Calculated properties

silicon(IV) oxide (space group C2/c, monoclinic), Br_O defect (site 1 of 3), 4.17% Br
functional: HISS
calculated highest occupied to lowest unoccupied eigenvalue gap: 3.357 eV
net μ_spin per cell: 1 Bohr magnetons
largest local spin magnetic moment μ_spin: 0.137 Bohr magnetons

Sc6ZnBi2 (space group P-62m)
functional: HSE06 hybrid DFT
calculated energy band gap: 0.0 eV

silver zinc phosphate(100) slab (space group I-4, tetragonal), 10.2 Å film
functional: PBEsol+U
remark: doubtful: it includes the strain energy of another functional's geometry
surface energy: 0.6 J/m^2

Au13Ag3 (space group Amm2), neutral Au vacancy (site 1 of 7), 32-atom cell, Au-rich
functional: SevenNet-0 (machine-learned potential)
defect formation energy: 0.5 eV

Mo3NbSSe7 (space group P3m1, trigonal), Cu_i^{0} defect, 36-atom cell
functional: rev-vdW-DF2
DOS within ~0.4 eV of EF: 0.278 states/eV per atom

ZnMg14Si (space group P-6m2, hexagonal), V_Mg^{0} defect (next to 10 Mg and 2 Si), 32-atom cell
functional: HSE06 hybrid DFT
DOS within ~0.4 eV of EF: 0.353 states/eV per atom

Ni4Y2GeAs3 (space group P-4m2, tetragonal)
functional: DFT (PBEsol)
bulk modulus K: 139 GPa

Pt2Ca5(001) slab (space group C2/c, monoclinic), 11.2 Å film
functional: vdW-DF3-opt1
remark: doubtful: it includes the strain energy of another functional's geometry
surface energy: 0.9 J/m^2

CsVP2S7 (space group C2), neutral S vacancy (site 4 of 4), 33-atom cell
functional: SOGGA11
net μ_spin per cell: 6 Bohr magnetons
largest local spin magnetic moment μ_spin: 1.764 Bohr magnetons

Pb3BiRu2 (space group C2/m, monoclinic)
functional: DFT (PBEsol)
speed of sound (shear waves, polycrystal): 1.654 km s⁻¹
θD from the mean sound velocity: 187.6 K

ErCsS2 (space group R-3m, rhombohedral)
functional: HISS
magnetization M: 0.8 Bohr magnetons per atom

Zn2SrF6(11-20) slab (space group P-31m, trigonal), 10.6 Å film
functional: r2SCAN meta-GGA
CBM depth below vacuum: 2.9 eV

Sn3HfS6Se2 (space group C2/m, monoclinic), S_Se^{0} defect, 24-atom cell, from the pure elements
functional: r2SCAN meta-GGA
defect formation energy: -0.2 eV

Mo2Ta5(0001) slab (space group R-3m, rhombohedral), 19.5 Å film
functional: EAM (force field)
surface energy: 2.8 J/m^2

Mg4CdTe5 (space group R3m)
functional: HLE16
calculated minimum vertical band gap: 2.550 eV

LaPtPdIn (space group P-6m2), (11-20) surface, 9.2 Å film
functional: PET-MAD-S 1.6 (machine-learned potential)
surface energy: 1.1 J/m^2